Simulation summary

r2SCAN gives a (10$\bar{1}$0) slab of Hf$_{2}$CP in P6$_{3}$/mmc, No. 194 (slab: large) an adsorption energy of H by r2SCAN of -0.143 eV.

r2SCAN predicts that the (111) surface of Ta4Al2C in Fd-3m has an adsorption energy of H by r2SCAN of -1.291 eV.

r2SCAN gives σ-Ta2Al in P42/mnm (remark: −1.03 eV on another face) an adsorption energy of H by r2SCAN of -1.24 eV.

r2SCAN gives the (21-31) surface of Pr2Mn3Cu9As7 in P-6 an adsorption energy of H by r2SCAN of -0.69 eV, an adsorption energy of CH3 by r2SCAN of 0.33 eV and an adsorption energy of H less that of CH3 by r2SCAN of -1.02 eV.

r2SCAN predicts that a (102) slab of T2-phase Ta$_{5}$GeB$_{2}$ (slab: large) has an adsorption energy of H by r2SCAN of -1.26 eV.

r2SCAN predicts that a (112) slab of AgCu$_{2}$PTe$_{4}$ in I$\bar{4}$2m, No. 121 (slab: large) has an adsorption energy of H by r2SCAN of -0.35 eV.

r2SCAN gives a (001) slab of Ti$_{2}$AlSi$_{3}$ in Amm2, No. 38 an adsorption energy of H by r2SCAN of 0.23 eV, an adsorption energy of OH by r2SCAN of -0.385 eV and an adsorption energy of H less that of OH by r2SCAN of 0.62 eV.

r2SCAN predicts that a (11$\bar{2}$1) slab of TiFeP in P$\bar{6}$2m, No. 189 has an adsorption energy of H by r2SCAN of -1.05 eV, an adsorption energy of N by r2SCAN of -1.77 eV and an adsorption energy of H less that of N by r2SCAN of 0.71 eV.